First-principles data

Formula & Symmetry & Method & Result \\
\hline
CaCs$_2$Cl$_4$ & I4/mmm & DFT-HSE06 & calculated E$_g$^dir 6.62 eV \\
Hf$_2$CAs & P6$_3$/mmc & DFT-PBEsol & relative temperature coefficient of the electron-phonon resistivity, d(ln ρ)/dT, at 300 K 0.40 % per K \\